Calculated properties

Q: What does r²SCAN give for the (11-20) surface of rhombohedral ordered MgTe0.5Se0.5 (R3m, rhombohedral) (remark: on (11−20), next to Mg and Te)?
A: The Ea(H2* dissociation, r2SCAN) is 1.61 eV, the activation barrier Ea for dissociative adsorption of H2(g) calculated with the r2SCAN functional is 1.496 eV, the H2 dissociated-state energy with the fragments next to each other (r2SCAN meta-GGA) is 1.47 eV and the transition-state (TS) energy for H2 splitting at the r2SCAN level is 1.50 eV.

Q: What does r²SCAN give for the (0001) surface of hexagonal YHf3N4 (P6_3/mmc, hexagonal) (remark: on (0001), next to Y)?
A: The Ea(H2* dissociation, r2SCAN) is 0.02 eV, the H2 dissociated-state energy with the fragments next to each other (r2SCAN meta-GGA) is -2.78 eV and the transition-state (TS) energy for H2 splitting at the r2SCAN level is -0.18 eV.

Q: What does r²SCAN give for the (001) surface of orthorhombic Y3Ni2Ga9 (Immm, orthorhombic) (remark: on (001), next to Ga and Y)?
A: The Ea(H2* dissociation, r2SCAN) is 0.33 eV, the activation barrier Ea for dissociative adsorption of H2(g) calculated with the r2SCAN functional is 0.125 eV, the H2 dissociated-state energy with the fragments next to each other (r2SCAN meta-GGA) is -0.55 eV and the transition-state (TS) energy for H2 splitting at the r2SCAN level is 0.12 eV.

Task: estimate the r²SCAN result for the (001) surface of tetragonal LiSc4O5 (I4/m, tetragonal) (remark: on (001), next to Sc).
Answer: Ea(H2* dissociation, r2SCAN) 0.05 eV, H2 dissociated-state energy with the fragments next to each other (r2SCAN meta-GGA) -1.35 eV and transition-state (TS) energy for H2 splitting at the r2SCAN level -0.03 eV